When the reaction O-Co(iPr-amd)* + NH3 → O-Co(NH2)* + HiPr-amd (co-reactant's ligand exchange; following O-H* + Co(iPr-amd)2 → O-Co(iPr-amd)* + HiPr-amd; the grafted Co is bonded to one O and one OH of the surface; iPr-amd = N,N'-diisopropylacetamidinato) on hydroxylated α-cristobalite SiO2(101) with 4.9 single silanols per nm² (1.63 nm² surface cell) is calculated with transition-state theory on ωB97M-V//r²SCAN+rVV10 (remark: r2SCAN+rVV10 missed its lab check on barriers; a barrierless path may exist; the products lie above the transition state; the reference surface isn't in its lowest form; the reference surface relaxed to a lower form), the common logarithm of the barrier-crossing frequency per free site, in s⁻¹, from the gas at 1 Torr and 200 °C is 3.7, the common logarithm of the barrier-crossing frequency per free site, in s⁻¹, from the gas at 1 Torr and 300 °C is 3.4, the common logarithm of the barrier-crossing frequency per free site, in s⁻¹, from the gas at 1 Torr and 400 °C is 3.2, the log10 of the surface reaction rate constant in s⁻¹, starting from the adsorbed state, at 100 °C is 3.7, the log10 of the surface reaction rate constant in s⁻¹, starting from the adsorbed state, at 200 °C is 5.6 and the log10 of the surface reaction rate constant in s⁻¹, starting from the adsorbed state, at 300 °C is 6.8.
When a pair made of indium on the hafnium site and fluorine on the oxygen site in monoclinic hafnium oxide (#14) (charge +1, spin 1/2, on the O site with 3 Hf at a mean 2.08 Å, about C1 symmetry, nucleus: O with 2 Hf at 2.04 to 2.10 Å and 1 In at 2.09 Å, 2.81 Å from the atom with the most spin) is calculated with DFT-HSE06, the p-orbital spin population in the atom's PAW sphere is 0.024 electrons.